Computed values

Calculations on the reaction Si2H6(g) → SiH3* + SiH3* (dissociative adsorption; the two halves go to facing atoms of two dimer rows) at whichever two nearby dimer atoms give the lowest path (bare Si and bare Si) on bare Si(001)(2×1) in a four-dimer periodic model (slab model with a 1.18 nm² lateral cell) with transition-state theory on HSE06-D3(BJ)//r²SCAN+rVV10 (remark: r2SCAN+rVV10 missed its lab check on barriers; a spin crossing wasn't calculated; a state with two lone dangling bonds may have a lower, spin-polarized form) yield a log10 of the reaction rate per free site in s⁻¹ from the gas at 1 Torr and 400 °C of 4.2, a log10 of the reaction rate per free site in s⁻¹ from the gas at 1 Torr and 600 °C of 3.8, a log10 of the reaction rate per free site in s⁻¹ from the gas at 1 Torr and 800 °C of 3.5, a log10 of the reaction rate per free site in s⁻¹ from the gas at 1 Torr and 1000 °C of 3.4, a log k (base 10, s⁻¹) referenced to the adsorbed state, T = 400 °C of 9.2 and a log k (base 10, s⁻¹) referenced to the adsorbed state, T = 600 °C of 9.9. Calculations on the reaction AsH3(g) + H* → AsH2* + H2(g) (exchange with a surface group; the molecule's H atom bonds to the surface group's H atom, and the rest of the molecule stays on the surface) at a surface P atom on H-covered InP(001)-2×2 (one H adsorbed on each dimer, 1.39 nm² slab cell) with transition-state theory on r²SCAN+rVV10 (remark: not checked against measurements) yield a log10 of the reaction rate per free site in s⁻¹ from the gas at 1 Torr and 400 °C of -6.2, a log10 of the reaction rate per free site in s⁻¹ from the gas at 1 Torr and 550 °C of -4.6, a log10 of the reaction rate per free site in s⁻¹ from the gas at 1 Torr and 700 °C of -3.5, a log k (base 10, s⁻¹) referenced to the adsorbed state, T = 400 °C of 0.9, a log k (base 10, s⁻¹) referenced to the adsorbed state, T = 550 °C of 2.8 and a log k (base 10, s⁻¹) referenced to the adsorbed state, T = 700 °C of 4.1.